Computed values

cell of 16 MgO formula units in the NaCl structure with 4 Be substituting for Mg, single special quasirandom structure, (111) film coherently strained to VN, SG P1, pseudocubic a ≤ b ≤ c
functional: LDA
remark: the same calculation in r2SCAN+rVV10 missed its lab check; for one orientation of the dopants; the film keeps a shear from its dopants' order; r2SCAN+rVV10 missed a lab check of how strain shifts anatase's soft mode
soft-mode frequency along a: 420 cm-1

In/W co-substituted rutile TiO2 (2 In and 1 W per 16 f.u., each replacing one Ti), lowest-energy configuration found, relaxed to zero stress, space group P1, parent rutile axes with a ≤ b
functional: r2SCAN+rVV10
remark: this method missed its lab check; the rutile cell can't hold a distortion that may lower it; undoped rutile TiO2 comes out much too soft
soft-mode frequency along a: 83 cm-1
soft-mode frequency along b: 83 cm-1
soft-mode frequency along c: 75 cm-1
soft-mode share of the ionic permittivity along a: 0.16
soft-mode share of the ionic permittivity along b: 0.14
soft-mode share of the ionic permittivity along c: 0.21

CaTiO3–CaZrO3 perovskite superlattice with (111) orientation, cation planes per layer: 3/1, stress: 0, space group: P21/c, axes: pseudocubic, a ≤ b ≤ c
functional: LDA
remark: the same calculation in r2SCAN+rVV10 missed its lab check
soft-mode frequency along a: 109 cm-1
soft-mode frequency along b: 130 cm-1
soft-mode frequency along c: 130 cm-1
soft-mode share of the ionic permittivity along a: 0.18
soft-mode share of the ionic permittivity along b: 0.25
soft-mode share of the ionic permittivity along c: 0.25

PbTiO3 crystallized in a perovskite lattice, (111) film at 0% biaxial strain, space group Cm, pseudocubic axes a ≤ b ≤ c
functional: r2SCAN+rVV10
remark: this method missed its lab check; the cell is polar, so this may be a frozen ferroelectric's response; r2SCAN+rVV10 missed a lab check of how strain shifts anatase's soft mode
soft-mode frequency along a: 56 cm-1
soft-mode frequency along b: 56 cm-1
soft-mode frequency along c: 139 cm-1
soft-mode share of the ionic permittivity along a: 0.53
soft-mode share of the ionic permittivity along b: 0.53
soft-mode share of the ionic permittivity along c: 0.54

8-formula-unit BaZrO3 perovskite supercell with 1 Zn substituted for Zr and 2 La for Ba, lowest-energy configuration found, zero stress, space group P1, pseudocubic axes with a ≤ b ≤ c
functional: LDA
remark: the same calculation in r2SCAN+rVV10 missed its lab check; the cell is polar, so this may be a frozen ferroelectric's response
soft-mode frequency along a: 203 cm-1
soft-mode frequency along b: 196 cm-1
soft-mode frequency along c: 212 cm-1
soft-mode share of the ionic permittivity along a: 0.12
soft-mode share of the ionic permittivity along b: 0.13
soft-mode share of the ionic permittivity along c: 0.09

perovskite SrZrO3 with 1 Al for Zr and 1 interstitial H in 8 formula units, lowest arrangement found, stress-free, space group P1, pseudocubic axes a ≤ b ≤ c
functional: r2SCAN+rVV10
remark: this method missed its lab check; the cell is polar, so this may be a frozen ferroelectric's response
soft-mode frequency along a: 66 cm-1
soft-mode frequency along b: 72 cm-1
soft-mode frequency along c: 72 cm-1
soft-mode share of the ionic permittivity along a: 0.10
soft-mode share of the ionic permittivity along b: 0.15
soft-mode share of the ionic permittivity along c: 0.10

a (100) superlattice of anatase TiO2 and GeO2, 3 and 1 cation planes in turn, stress-free, space group Pmma, the ideal anatase cell's axes
functional: LDA
remark: the same calculation in r2SCAN+rVV10 missed its lab check
soft-mode frequency along a: 264 cm-1
soft-mode frequency along b: 262 cm-1
soft-mode frequency along c: 365 cm-1
soft-mode share of the ionic permittivity along a: 0.53
soft-mode share of the ionic permittivity along b: 0.31
soft-mode share of the ionic permittivity along c: 0.56

rutile TiO2 supercell (16 formula units) containing 1 interstitial H plus 1 B substituting for Ti, lowest-energy configuration found, relaxed to zero stress, space group P1, parent rutile axes with a ≤ b
functional: r2SCAN+rVV10
remark: this method missed its lab check; the rutile cell can't hold a distortion that may lower it; the cell is polar, so this may be a frozen ferroelectric's response; undoped rutile TiO2 comes out much too soft
soft-mode frequency along a: 73 cm-1
soft-mode frequency along b: 85 cm-1
soft-mode frequency along c: 88 cm-1
soft-mode share of the ionic permittivity along a: 0.30
soft-mode share of the ionic permittivity along b: 0.15
soft-mode share of the ionic permittivity along c: 0.12

perovskite BaZrO3 with 2 Na substituting for Ba and 1 O vacancy per 8 formula units, energetically lowest arrangement found, zero-stress geometry, Pmm2, pseudocubic a ≤ b ≤ c (a shortest, c longest)
functional: LDA
remark: the same calculation in r2SCAN+rVV10 missed its lab check; the cell is polar, so this may be a frozen ferroelectric's response; its symmetry isn't settled
soft-mode frequency along a: 13 cm-1
soft-mode frequency along b: 31 cm-1
soft-mode frequency along c: 91 cm-1
soft-mode share of the ionic permittivity along a: 0.17
soft-mode share of the ionic permittivity along b: 0.32
soft-mode share of the ionic permittivity along c: 0.22

perovskite BaTiO3 with 1 Nd for Ba and 1 Al for Ti in 8 formula units, one quasi-random cell, stress-free, space group R3m, pseudocubic axes a ≤ b ≤ c
functional: LDA
remark: the same calculation in r2SCAN+rVV10 missed its lab check; the cell is polar, so this may be a frozen ferroelectric's response
soft-mode frequency along a: 65 cm-1
soft-mode frequency along b: 65 cm-1
soft-mode frequency along c: 65 cm-1
soft-mode share of the ionic permittivity along a: 0.34
soft-mode share of the ionic permittivity along b: 0.34
soft-mode share of the ionic permittivity along c: 0.34

defective anatase TiO2 (12 f.u. cell, 4 Ti → V, 1 Ti vacancy), lowest-energy configuration found, zero stress, space group P1, axes of the ideal anatase cell with a ≤ b
functional: LDA
remark: the same calculation in r2SCAN+rVV10 missed its lab check; the cell is polar, so this may be a frozen ferroelectric's response
soft-mode frequency along a: 78 cm-1
soft-mode frequency along b: 248 cm-1
soft-mode frequency along c: 356 cm-1
soft-mode share of the ionic permittivity along a: 0.27
soft-mode share of the ionic permittivity along b: 0.12
soft-mode share of the ionic permittivity along c: 0.19

perovskite SrZrO3 with 2 Nd substituting for Sr and 1 Sr vacancy per 8 formula units, lowest-energy configuration found, zero stress, space group Pm, pseudocubic axes with a ≤ b ≤ c
functional: GGA-PBEsol
remark: the same calculation in r2SCAN+rVV10 missed its lab check; the cell is polar, so this may be a frozen ferroelectric's response
soft-mode frequency along a: 89 cm-1
soft-mode frequency along b: 113 cm-1
soft-mode frequency along c: 191 cm-1
soft-mode share of the ionic permittivity along a: 0.17
soft-mode share of the ionic permittivity along b: 0.10
soft-mode share of the ionic permittivity along c: 0.14